Simulation summary

formula & system & theory & ECN(Nb) & average bond length of Nb [Å] & ECN(Zr) & average bond length of Zr [Å] & ECN(Mg) & average bond length of Mg [Å] \\
\hline
tetragonal (P42/nmc) ZrO2 with Mg on 6.25% of the cation sites and Nb on 12.5% of the cation sites & stress-free, one quasi-random Zr26Nb4Mg2O64 cell & r2SCAN+rVV10 & 5.4 & 1.990 & 6.5 & 2.144 & 5.0 & 2.075 \\